Computed values

At the HSE06 level, Cs3O4Tc (I-42m) shows a computed minimum direct energy gap of 2.526 eV.